First-principles data

Formula & Theory & Remark & Result \\
\hline
IrGe contact to 6H-SiC(0001) & r2SCAN with HSE06 band edges & this method failed its lab check & n-type Schottky barrier height 1.45 eV; p-type Schottky barrier height 1.46 eV \\
orthorhombic nickel diantimonide (010) on a tetragonal strontium molybdate (001) substrate & r2SCAN+rVV10 with HSE06 band edges & this method failed a lab check: a barrier's change between two metals on one substrate & n-type Schottky barrier height 1.67 eV; p-type Schottky barrier height 3.51 eV \\
niobium carbide contact to α-Ga$_{2}$O$_{3}$(0001) & r2SCAN with HSE06 band edges & this method failed its lab check & n-type Schottky barrier height 0.31 eV; p-type Schottky barrier height 4.31 eV \\
aluminum fluoride (01$\bar{1}$2) covered by indium(101) & r2SCAN+rVV10 with HSE06 band edges & - & n-type Schottky barrier height 1.36 eV \\
interface between a-Ge$_{0.9}$Hf$_{0.1}$O$_{2}$ and gallium nitride & r2SCAN with hybrid band edges & a learned potential made the glass; this method failed a lab check: barrier for electrons & conduction band step from GaN to Ge$_{0.9}$Hf$_{0.1}$O$_{2}$ 1.203 eV \\
tetragonal zirconia-structured zirconia(001) covered by lanthanum(001) & r2SCAN+rVV10 with HSE06 band edges & - & n-type Schottky barrier height 0.72 eV \\
P42/mnm TaO2(110) on P42/mnm TiO2(100) & r2SCAN+rVV10 with HSE06 band edges & this method failed a lab check: a barrier's change between two metals on one substrate & n-type Schottky barrier height 0.47 eV; p-type Schottky barrier height 2.90 eV \\
tetragonal trinickel phosphide (110) on a tetragonal barium hydride iodide (001) substrate & r2SCAN+rVV10 with HSE06 band edges & this method failed a lab check: a barrier's change between two metals on one substrate & n-type Schottky barrier height 1.60 eV; p-type Schottky barrier height 1.89 eV \\
amorphous Nb0.6Ga0.4O2.1 on GaN & r2SCAN with hybrid band edges & a learned potential made the glass; this method failed a lab check: barrier for electrons & conduction band step from GaN to Nb$_{0.6}$Ga$_{0.4}$O$_{2.1}$ 0.848 eV \\
ditantalum silicide contact to InGaP$_{2}$(001) & r2SCAN with HSE06 band edges & this method failed its lab check & n-type Schottky barrier height 0.74 eV; p-type Schottky barrier height 0.99 eV \\
zirconium diboride contact to 4H-SiC(000$\bar{1}$) & r2SCAN with HSE06 band edges & this method failed its lab check & n-type Schottky barrier height 0.54 eV; p-type Schottky barrier height 2.59 eV \\
α-silicon nitride-structured silicon nitride (0001) covered by molybdenum(110) & r2SCAN+rVV10 with HSE06 band edges & - & n-type Schottky barrier height 3.67 eV \\
cubic NbIr$_{3}$(100) on a tetragonal AlInAs$_{2}$(001) [zincblende (100)] substrate & r2SCAN+rVV10 with HSE06 band edges & this method failed a lab check: a barrier's change between two metals on one substrate & n-type Schottky barrier height 0.63 eV; p-type Schottky barrier height 0.77 eV \\
Pm-3m Ni3Ge(100) on P63mc ZnO(10-10) & r2SCAN+rVV10 with HSE06 band edges & this method failed a lab check: a barrier's change between two metals on one substrate & n-type Schottky barrier height 0.27 eV; p-type Schottky barrier height 2.25 eV \\
cubic ZrIr$_{3}$(111) on a tetragonal cadmium diarsenide (100) substrate & r2SCAN+rVV10 with HSE06 band edges & this method failed a lab check: a barrier's change between two metals on one substrate & n-type Schottky barrier height 0.18 eV; p-type Schottky barrier height 0.73 eV \\
gadolinium disilicide contact to zinc oxide (0001) & r2SCAN with HSE06 band edges & this method failed its lab check; 4f levels left out & n-type Schottky barrier height -0.98 eV; p-type Schottky barrier height 3.48 eV \\
erbium antimonide contact to aluminum nitride (000$\bar{1}$) & r2SCAN with HSE06 band edges & this method failed its lab check; 4f levels left out & n-type Schottky barrier height 2.01 eV; p-type Schottky barrier height 3.60 eV \\
tungsten(110) (Pm$\bar{3}$n) on a cubic boron nitride (110) substrate & r2SCAN+rVV10 with HSE06 band edges & this method failed a lab check: a barrier's change between two metals on one substrate & n-type Schottky barrier height 3.03 eV; p-type Schottky barrier height 2.76 eV \\
ZrB2 on Ge(110) & r2SCAN with HSE06 band edges & this method failed its lab check & n-type Schottky barrier height 0.40 eV; p-type Schottky barrier height 0.25 eV \\
monoclinic Nb$_{6}$C$_{5}$(110) on a tetragonal Sr$_{2}$ZnN$_{2}$(001) substrate & r2SCAN+rVV10 with HSE06 band edges & this method failed a lab check: a barrier's change between two metals on one substrate & n-type Schottky barrier height 0.15 eV; p-type Schottky barrier height 1.47 eV \\
α-silicon nitride-structured silicon nitride (0001) covered by osmium(0001) & r2SCAN+rVV10 with HSE06 band edges & - & n-type Schottky barrier height 3.54 eV \\
orthorhombic Pd$_{3}$S(001) on a hexagonal aluminum nitride (11$\bar{2}$0) substrate & r2SCAN+rVV10 with HSE06 band edges & this method failed a lab check: a barrier's change between two metals on one substrate & n-type Schottky barrier height 3.42 eV; p-type Schottky barrier height 2.23 eV \\
Mo3Si on Si(111), with segregated As & r2SCAN with HSE06 band edges & this method failed its lab check & n-type Schottky barrier height 0.89 eV; p-type Schottky barrier height 0.23 eV \\
Pt3Pb on InAlAs2(001) & r2SCAN with HSE06 band edges & this method failed its lab check & n-type Schottky barrier height 0.68 eV; p-type Schottky barrier height 0.68 eV \\